{"formula": "cleavage of the WHF4–H bond in gas-phase WH2F4", "xc": "ωB97M-V//ωB97X-D3(BJ)", "remark": "not checked against measurements", "BDE at 0 K [eV]": 2.01}
{"formula": "amorphous In-Ga-Zn oxide (In:Ga:Zn = 1:3:6)", "case": "O atom (of a hydroxyl; neighbours Ga at 2.01 Å (which has 4 O), Zn at 2.07 Å (4 O), In at 2.27 Å (5 O); H at 1.013 Å; 1.01 Å from the defect) at interstitial H (charge +1; as a hydroxyl; nearest metals Ga at 2.4 Å, In at 2.6 Å, In at 2.6 Å, Zn at 2.7 Å and Zn at 2.9 Å)", "xc": "r2SCAN with half a core hole", "remark": "such values missed their lab check; a learned potential made the glass", "O K-edge NEXAFS onset shift referenced to the same atom without the defect [eV]": 2.01, "O K-edge XANES centroid shift (same atom, with defect minus without) [eV]": 1.32}
{"formula": "bare Cu(111)", "case": "reaction HfCp(NMe2)3 → C11H22HfN3* + H* (by C-H scission; HfCp(NMe2)3 = (cyclopentadienyl)tris(dimethylamido)hafnium) at a full inhibitor layer of iodoethane (bound by EtI → C2H5* + I*; 2.7 per nm²), 1.48 nm² cell", "xc": "rev-vdW-DF2//r2SCAN+rVV10", "remark": "not checked against measurements; an unconfirmed saddle; the inhibitors move aside, over an unknown barrier", "apparent activation energy relative to the separated reactants [eV]": 0.21, "E_TS − E_IS, with the adsorbed state as initial state (IS) [eV]": 0.90, "E_TS(inhibited) − E_TS(uninhibited), each at its best site [eV]": 0.55}
{"formula": "monoclinic (P21/c) ZrO2 with Ga on 3.12% of cation sites and F on 1.56% of anion sites", "case": "cell and ions relaxed to zero stress, single Zr31GaO63F SQS cell", "xc": "HSE06 on r2SCAN+rVV10 geometries", "remark": "not checked against measurements", "computed energy gap (counting any defect levels) [eV]": 5.2}
{"formula": "Ga2O3 glass", "case": "one H2 molecule, site of lowest insertion energy in one supercell, nearest atom of the unperturbed glass 2.66 Å from its center, tightest contact H–O 2.35 Å", "xc": "r2SCAN+rVV10", "remark": "not checked against measurements; a learned potential made the glass; for the intact gas, which may also react with the glass", "dissolution energy (referenced to the free gas, negative if favorable) [eV]": -0.12, "ZPE correction to the solution energy [eV]": 0.10}
{"formula": "InGaZnO4 in the amorphous phase", "case": "Ga atom (neighbours O at 1.84, 1.85, 1.88 and 1.88 Å; H at 2.18 Å; nearest metal Zn at 2.85 Å; 2.18 Å from the defect) at interstitial H (charge 0; as H on metal; nearest metals Zn at 1.7 Å, Ga at 2.2 Å, Zn at 2.8 Å, Ga at 2.8 Å and Ga at 3.0 Å)", "xc": "LAK on r2SCAN geometries", "remark": "a learned potential made the glass; this form is never the stable one in HSE06", "atomic s spin population ρ_s in the PAW sphere [electrons]": -0.004, "p component of the local spin magnetization in the PAW sphere [electrons]": -0.003, "l = 2 spin population in the atom's PAW augmentation sphere [electrons]": 0.007}
{"formula": "OH-terminated amorphous SiO2 (4.1 OH nm⁻²)", "case": "full inhibitor layer of dichlorodimethylsilane (bound by SiMe2Cl2 + H* → SiC2H6Cl* + HCl), inhibitor coverage 2.8 nm⁻² (molecules), 1.45 nm² cell", "xc": "r2SCAN+rVV10", "remark": "one patch of a glass that a learned potential made; the slab has a lower form; this layer may not form", "largest opening diameter after removal of the most weakly bound molecule [Å]": 5.5, "fraction of surface area covered by the molecules' vdW spheres": 0.78, "D_max of the openings in the layer [Å]": 2.3, "mean height of the topmost atoms of the molecules above the surface [Å]": 3.1}
{"formula": "gas-phase reaction Co(EtCp)2 → Co(EtCp)(CH3) + cyclo[C(CH2)CHCHCHCH]", "xc": "r2SCAN-D4//PBE0-D3(BJ)", "remark": "the same calculation in ωB97M-V missed its lab check on main-group barriers; the saddle lies below the separated products; a ground state's spin is unsure; a bond opens before this saddle, over an unknown barrier; the products need a change of spin", "ΔH‡_298 (single step) [kJ/mol]": 241.9}
{"formula": "gaseous pyrrolidine", "xc": "ωB97X-D3(BJ)", "R_C–H [Å]": 1.102, "C–C bond distance [Å]": 1.549, "R_C–N [Å]": 1.467, "R_N–H [Å]": 1.015}
{"formula": "superlattice of alternating (111) layers of perovskite SrTiO3 and LaScO3", "case": "period of 2 + 2 cation planes, relaxed to zero stress, space group P1, axes a_pc ≤ b_pc ≤ c_pc", "xc": "DFT-LDA", "remark": "not checked against measurements; omits the quantum motion that keeps real SrTiO3 non-polar", "site-averaged Ti polar displacement δ_a [Å]": 0.031, "average b-axis polar displacement of titanium atoms [Å]": 0.050, "mean polar off-centring of titanium along the c axis [Å]": 0.011}
{"formula": "β-Si3N4", "case": "interstitial iridium atom (Ir(i)), defect charge of -1", "xc": "r2SCAN meta-GGA", "q_Bader(N) for one atom 2.9 Å from the defect center [e]": -2.31, "q_Bader(N) for one atom 3.0 Å from the defect center [e]": -2.31, "q_Bader(N) for one atom 3.1 Å from the defect center [e]": -2.31, "q_Bader(Si) averaged over 2 atoms 3.2 Å from the defect center [e]": 3.07, "q_Bader(Si) for one atom 3.3 Å from the defect center [e]": 3.08, "q_Bader(N) for one atom 3.3 Å from the defect center [e]": -2.32}
{"formula": "(2×1)-reconstructed Si0.5Ge0.5(100) with each dimer atom capped by one H", "case": "PH3 adsorbed, surface cell area 1.22 nm², p = 10 Pa", "xc": "transition-state theory on HSE06-D3(BJ)//r2SCAN+rVV10", "remark": "not checked against measurements; one random arrangement of the alloy", "log10 of the equilibrium site occupancy (fraction of sites) by the intact molecule at 250 °C, neglecting reactions": -7.5}
{"formula": "elementary step SiBrCl2* → SiBrCl* + Cl* over the silicon-terminated (021) facet of C49-phase TiSi2 (axis convention a < c < b)", "xc": "RPBE//rev-vdW-DF2", "remark": "not checked against measurements", "ΔE of reaction with adsorbates at infinite separation [eV]": -0.51}
{"formula": "Mg at the symmetric Σ17 [001] tilt grain boundary with (530) boundary plane in bcc Mo", "case": "solute at the Mo site with the most free volume, 1 atom per 0.87 nm²", "xc": "r2SCAN meta-GGA", "remark": "this method missed its lab check", "segregation energy from substitutional solution in bulk molybdenum (negative when the solute is bound) [eV]": -0.31}
{"formula": "bare W(110) surface", "case": "triisobutylaluminium adsorbed, surface cell area 1.48 nm², p = 10 Pa", "xc": "transition-state theory on rev-vdW-DF2//r2SCAN+rVV10", "remark": "this method missed its lab check on desorption", "log10 of the equilibrium site occupancy (fraction of sites) by the intact molecule at 250 °C, neglecting reactions": 0.0}
{"formula": "TS2 for Sn–O cleavage in Sn(OH)3-OSn(OH)3 (SnO2 cluster model) by Cl⁻ in water", "case": "3 further explicit waters, etchant at 1 mol/L, a path on which the metal first binds the new group; at this point: Sn-O breaks", "xc": "B3LYP-D4/C-PCM", "tin–oxygen separation along the bond to the leaving group [Å]": 3.213, "magnitude of the unstable-mode frequency [cm⁻¹]": 47}